Simulation summary

Within optB88-vdW, GaAlPN (I212121) (remark: doubtful: it includes the strain energy of another functional's geometry) is found to have an enthalpy of mixing ΔH_mix from the P-4m2 end members GaAlP2 and GaAlN2 of 148.1 meV atom⁻¹.